Q: What does harmonic transition-state theory on r2SCAN+rVV10//rev-vdW-DF2 give for the reaction Ir(acac)(CO)2* → Ir(acac)(CO)* + CO* on Ir(111) precovered with 2.5 acac per nm² (1.61 nm² cell, acac: acetylacetonate) (remark: the same calculation in rev-vdW-DF2 missed its lab check on clean surfaces' barriers; may be too fast, as any rise to the separated fragments isn't counted)?
A: The log10 of the forward rate constant in s⁻¹ at 200 °C is 12.0, the log10 of the forward rate constant in s⁻¹ at 300 °C is 12.2, the log10 of the forward rate constant in s⁻¹ at 400 °C is 12.4 and the log10 γ (reaction probability per gas-phase collision with the surface, no blocking by the layer, 300 °C) is 0.0.

Q: What does harmonic transition-state theory on rev-vdW-DF2 give for the reaction CH2CCH(CH2)O* + O* → CH2CH(O)CCH* + OH* on Rh(100) (remark: this method missed its lab check on barriers; a lower path, on which other bonds change too, may exist)?
A: The log10 of the forward rate constant in s⁻¹ at 200 °C, per site at unit coverages is 2.1, the log10 of the forward rate constant in s⁻¹ at 300 °C, per site at unit coverages is 4.0, the log10 of the forward rate constant in s⁻¹ at 400 °C, per site at unit coverages is 5.3 and the log₁₀(k_−1/s⁻¹), reverse step, per site with θ = 1 for each reacting adsorbate, T = 300 °C is 0.6.

Task: estimate the harmonic transition-state theory on rev-vdW-DF2 result for the dissociation of adsorbed HCOOH into adsorbed HCOO and H on CO-precovered Mo(321) (9.0 CO per nm²) (A = 1.11 nm²) (remark: this method missed its lab check on clean surfaces' barriers; the surface itself rearranges; the layer has a lower arrangement that the search missed; the search may have missed a lower arrangement of the layer).
Answer: log10 of the forward rate constant in s⁻¹ at 200 °C 6.0, log10 of the forward rate constant in s⁻¹ at 300 °C 7.2 and log10 of the forward rate constant in s⁻¹ at 400 °C 8.1